First-principles data

Compound & Symmetry & System & Method & Result \\
\hline
Si$_{2}$Ta$_{3}$ (111) & P4/mbm & - & r²SCAN+rVV10 & work function 4.6 eV \\
Fe$_{3}$Y & R$\bar{3}$m & - & r2SCAN & heat of formation 0.0 eV atom⁻¹ \\
AgCdAlTe3 & Cm & - & r²SCAN+rVV10 & phononic thermal conductivity κ$_{ph}$ parallel to the crystallographic a axis at 300 K from the BTE at the r2SCAN level 1.63 W/(m·K); κ$_{ph}$(300 K) parallel to b from the Peierls–Boltzmann equation at the r²SCAN level 2.05 W/(m·K); κ$_{ph}$ ∥ c (300 K, BTE, r2SCAN) 1.65 W/(m·K); Λ$_{50}$ at 300 K (phonon BTE, r2SCAN) 57.0 nm; mean κ$_{lat}$ at 300 K with no phonon–isotope scattering (r2SCAN phonon BTE) 1.78 W/(m·K); proportion of heat-carrying phonon scattering due to four-phonon interactions in an r2SCAN BTE calculation at 300 K 28.7 % \\
AgGaTe$_{3}$Zn & C222$_{1}$ & temperature: 300 & r²SCAN+rVV10 & lattice thermal conductivity along the most conductive direction at 300 K (BTE, r2SCAN) 2.96 W/(m·K); mean κ$_{lat}$ at 300 K with no phonon–isotope scattering (r2SCAN phonon BTE) 2.67 W/(m·K); proportion of heat-carrying phonon scattering due to four-phonon interactions in an r2SCAN BTE calculation at 300 K 22.1 %; Λ$_{50}$ at 300 K (phonon BTE, r2SCAN) 94.4 nm; phononic thermal conductivity κ$_{ph}$ parallel to the crystallographic a axis at 300 K from the BTE at the r2SCAN level 2.11 W/(m·K); κ$_{ph}$(300 K) parallel to b from the Peierls–Boltzmann equation at the r²SCAN level 2.88 W/(m·K) \\
AlNi$_{3}$O$_{6}$ & P$\bar{3}$m1 & - & r²SCAN+DMFT at 600 K with no U on the anions, paramagnetic, from the conductivity under 0.5 eV & DMFT plasma frequency from the optical conductivity below 0.5 eV 1.36 eV \\
Fe$_{8}$Mn$_{3}$Si$_{5}$ & Pm$\bar{3}$m & - & r2SCAN & shear modulus of elasticity 150 GPa; modulus of elasticity in tension 372 GPa \\
antiperovskite GeOSr$_{3}$ & Pnma & - & r²SCAN+rVV10 & shear modulus of elasticity 37 GPa; modulus of elasticity in tension 89 GPa \\
xenotime HoO$_{4}$P & - & - & r²SCAN+rVV10 & D$_{calc}$ 6.17 g/cm^3; energy above the lowest-energy combination of other phases -216 meV per atom \\